The (130) surface of Mg3Zn3Ga8 in Immm was studied in DFT-r2SCAN, where its surface energy equals 0.63 J/m².
Within r2SCAN+U+rVV10, cubic Rb₂NaMoCl₆ in No. 225 is found to have an energy of formation of -1.90 eV per atom.
Within r2SCAN+U ΔSCF, scaled to measurement, tetragonal perovskite SrHfO₃ is found to have an estimated energy of Ce³⁺'s lowest 4f-5d absorption of 3.86 eV.
Within DFT-r2SCAN, a (001)-oriented surface of orthorhombic GdCdIn₂ in No. 63 is found to have a surface energy of 0.83 J/m².
Interstitial Mg in ZnTa2O6 in Pbcn was studied in the study of a defect (r2SCAN, against HSE06's band edges, with one trapped carrier's self-interaction removed), where its defect's formation energy in mid-gap, under the growth that favours it equals -0.87 eV and its interstitial's formation energy in mid-gap, from its element equals -3.94 eV.
tetragonal AgZn₂AlTe₄ in No. 121 was studied in r2SCAN+rVV10, where its calculated least direct gap equals 1.62 eV.
Within DFT-PBEsol, rhombohedral Pt₉Ag₁₇As in No. 160 is found to have a bulk modulus of 157 GPa.
orthorhombic CuTa₂S₄ in No. 26 was studied in DFT-r2SCAN (remark: with most of the surface rearranged), where its mean surface energy of the equilibrium shape equals 0.84 J/m², its share of the equilibrium shape on its main form of face equals 37 %, its flatness of the equilibrium shape equals 1.77, its elongation of the equilibrium shape equals 1.13, its sphericity of the equilibrium shape equals 0.88 and its formation energy of a 5 nm particle equals -0.958 eV per atom.
Within r2SCAN+rVV10, LuBiTe3 in R3m is found to have a shear modulus of 20 GPa and a Young's modulus of 50 GPa.
Within DFT-r2SCAN, a (101̄2)-oriented surface of trigonal Hf₂ZrC₃ in No. 164 is found to have a surface energy of 1.82 J/m².
A (310)-oriented surface of tetragonal Y₃Ge₂ in No. 127 was studied in DFT-r2SCAN, where its surface energy equals 1.18 J/m².
monoclinic Hg₃SeS₂ in No. 5 was studied in the study of doping limits (r2SCAN+rVV10, against HSE06's band edges), where its p-type doping limit above the valence-band top equals -0.06 eV, its n-type doping limit below the conduction-band bottom equals 0.07 eV and its lower doping limit equals -0.06 eV.
Within DFT-r2SCAN, Bᵢ in rhombohedral Zr₃NbC₄ in No. 166 is found to have a change of the cell's net moment with one B atom added of 0.00 μB.
Within DFT-HSE06, monoclinic BiAl(BO₃)₂ in No. 5 is found to have a calculated least direct gap of 6.01 eV.
Si_{As} in rhombohedral ZnAlAsSe in No. 160 was studied in r2SCAN, against HSE06's band edges, where its defect's acceptor level, above the valence-band top equals 0.61 eV and its defect's deepest level, from the nearer band edge equals 0.61 eV.
A (111)-oriented surface of monoclinic CaGa₂O₄ was studied in DFT-r2SCAN, where its surface energy equals 1.25 J/m².